- Mn2Ta2O7 (C2/m), (110) surface, 10.5 Å film: GGA-PBEsol (remark: not the ground state) E_vac − E_CBM 3.85 eV
- Ag14 Au1 Zn1 (Amm2), neutral Zn antisite on the Ag site (Zn_Ag) (site 1 of 7), relative to the pure elements, supercell of 32 atoms: LDA (remark: doubtful: it includes the strain energy of another functional's geometry) defect formation enthalpy ΔHf -0.03 eV
- Ga6Al2As7Sb (Pmm2), neutral As vacancy (site 2 of 4), 32-atom cell: mBEEF (remark: doubtful: the moment doesn't fit the electron count, so bands are partly filled on this k-mesh) net magnetic moment of the simulation cell (spin only) 0.778 μB, max. atomic spin moment ms 0.111 μB
- 6R-TaS2 (R3m), As substituting for Ta (site 2 of 2), 1 in 8: r2SCAN+D3(BJ) DOS near EF (about ±0.4 eV) 0.323 states/eV per atom
- Hf1 N4 Sc4 (R-3m), neutral vacant N site (Va_N) (next to 3 Hf and 3 Sc), 36-atom supercell: r²SCAN DOS near EF (about ±0.4 eV) 0.355 states/eV per atom
- Ag2 Ga1 In1 Sr1 (010) surface (Imm2), 4.5 Å thick film: HSE E_vac − EF 3.53 eV
- ordered Ba0.75Ca0.25 (Fm-3m), neutral vacant Ba site (Va_Ba) (next to 4 Ba and 4 Ca), 32-atom supercell: GGA-PBEsol DOS near EF (about ±0.4 eV) 1.629 states/eV per atom
- Hg1 S2 Se1 Zn2 (P3m1): HISS+SOC theoretical electronic band gap 1.94 eV
- Al5 Ni3 Ru2 (100) surface (Cmmm), 8.1 Å thick film: HSE DOS near EF (about ±0.2 eV) 0.369 states/eV per atom
- ordered Cd0.75Zn0.25Te (Cm): MACE-MPA-0 (machine-learned potential) ΔEf -0.48 eV atom⁻¹
- CaMg2S3 (Immm), (010) surface, 5.4 Å film: GGA-PBEsol valence band maximum below the vacuum level 5.38 eV
- Tl2Sn2S3 (C2/c): RS-DDH theoretical maximum bandgap in the neighbourhood of the Fermi energy 1.255 eV, theoretical energy gap between occupied and unoccupied states 1.255 eV
- B1 Ba1 Cu1 Se3 (001) surface (C2/m), 7.1 Å thick film: SCAN+rVV10 valence band maximum below the vacuum level 4.40 eV
- Ru4 Ti5 Zn1 (110) surface (P4/mmm), 8.6 Å thick film: HSE DOS near EF (about ±0.2 eV) 0.499 states/eV per atom
- Ca2 Y1 Zn3 (P4/mmm): GGA-PBEsol ΔEf -0.26 eV atom⁻¹
- Au1 In1 Sn1 (F-43m), Hg substitutional on In (Hg_In), 1-in-8 replacement: r2SCAN+D3(BJ) substitutional energy 0.36 eV
- ordered W0.5Mo0.5S1.5Te0.5 (R3m), neutral Te antisite on the Mo site (Te_Mo), 54-atom supercell: DD-r2SCANH (remark: doubtful: the moment doesn't fit the electron count, so bands are partly filled on this k-mesh) theoretical energy gap between occupied and unoccupied states 0.000 eV, net magnetic moment of the simulation cell (spin only) 1 μB, max. atomic spin moment ms 0.164 μB
- Cr3Mn3O8 (C2/m), neutral Cr vacancy (site 2 of 2), 28-atom cell: HSE (remark: not the ground state) theoretical maximum bandgap in the neighbourhood of the Fermi energy 1.107 eV, theoretical energy gap between occupied and unoccupied states 1.107 eV, net magnetic moment of the simulation cell (spin only) 40 μB, max. atomic spin moment ms 4.214 μB
- N3 Nb1 Sr2 (001) surface (C2/c), 6.2 Å thick film: r2SCAN+SOC valence band maximum below the vacuum level 3.87 eV
- Pd2 Sb1 Zr1 (P63/mmc), Ga substitutional on Sb (Ga_Sb), 1-in-8 replacement: r²SCAN DOS near EF (about ±0.4 eV) 0.509 states/eV per atom
- Ba3 Bi2 Na3 P1 (10-10) surface (P-62m), 14.5 Å thick film: r²SCAN E_vac − E_CBM 2.32 eV
- Mg1 Pb1 S2 (11-20) surface (R-3m), 3.9 Å thick film: HSE06+BSE Eb (lowest direct exciton) 1.399 eV, excitation energy of the lowest-lying bright excitonic state 2.330 eV
- hexagonal ZnIn2S4 (P-3m1), Pb substituting for In (6-fold site), 1 in 12: r2SCAN+D3(BJ) (remark: doubtful) net magnetic moment of the simulation cell (spin only) 1 μB
- Ag1 As4 Ba4 Cu2 Li1 (Cm): GGA-PBEsol energy of mixing ΔE_mix (reference states: Ba2LiCuAs2 and Ba2CuAgAs2, both in space group Amm2) -7.193 meV/atom
- Al1 B1 Cu2 Se4 (I-4): PET-MAD-S 1.6 (machine-learned potential) (remark: without LO-TO splitting) highest optical phonon frequency at Γ 526 cm⁻¹
- Fe4 Hf5 Pd1 (101) surface (P4/mmm), 9.1 Å thick film: r2SCAN+rVV10 (remark: doubtful: it includes the strain energy of another functional's geometry) surface energy 3.03 J/m2
- Ca2 S1 Se3 Sr4 Te2 (C2/m): SevenNet-0 (machine-learned potential) isotropic shear modulus μ (Hill approximation) 20.48 GPa, Hill Young's modulus EH 52.33 GPa, highest zone-center phonon frequency of the computed cell 213.4 cm⁻¹, energy of mixing ΔE_mix (reference states: Ca6SSe3Te2 and Sr6SSe3Te2, both in space group C2/m) 21.85 meV/atom, Poisson's ratio νH in the Hill approximation 0.278, longitudinal wave speed cL in a polycrystal 3.993 km s⁻¹
- Pb3 Se4 Sn2 Te1 (Cm), neutral Pb antisite on the Sn site (Pb_Sn) (next to 6 Se), relative to the pure elements, supercell of 30 atoms: PBEsol+SOC (remark: doubtful: it includes the strain energy of another functional's geometry) defect formation enthalpy ΔHf -0.13 eV
- CuCr5Se8 (I-4m2), neutral Cr vacancy (6-fold site), 28-atom cell: HSE DOS near EF (about ±0.4 eV) 0.164 states/eV per atom, spin polarization near EF 82.62 %, net magnetic moment of the simulation cell (spin only) 24 μB, max. atomic spin moment ms 3.277 μB
- ordered InGaSn0.5Ge0.5Te3 (Amm2): BEEF-vdW ΔEf -0.21 eV atom⁻¹
- BaCaZnIn (F-43m), neutral Ba-on-Ca antisite, 32-atom cell, from the pure elements: SOGGA (remark: doubtful: it includes the strain energy of another functional's geometry) defect formation enthalpy ΔHf 0.01 eV
- Br6 Mn1 Na2 Sn1 (R3), neutral Na antisite on the Sn site (Na_Sn), 40-atom supercell: HSE theoretical maximum bandgap in the neighbourhood of the Fermi energy 2.936 eV, theoretical energy gap between occupied and unoccupied states 0.000 eV, net magnetic moment of the simulation cell (spin only) 19 μB, max. atomic spin moment ms 4.623 μB